Simulation summary

| Crystal | Symmetry | Case | Theory | Result |
|---|---|---|---|---|
| Ti3NbC2 | R-3m | dilute H impurity | r²SCAN | solution energy of H on the C site -0.48 eV; ΔH_sol(H on C site) at saturation 0.48 eV; volume change per H atom substituting for C -3.5 Å3 |
| chalcopyrite zinc germanium diphosphide (001) surface | - | - | r2SCAN+rVV10 | surface energy per unit area 1.15 J m-2 |
| AgCuInGaTe4 | I-4 | - | derived from HSE06, and from the study of doping limits (r2SCAN, against HSE06's band edges) | doping-limit window width 0.99 eV |
| RuAl4 (103) surface | P-42_1c | - | r²SCAN | workfunction 4.21 eV |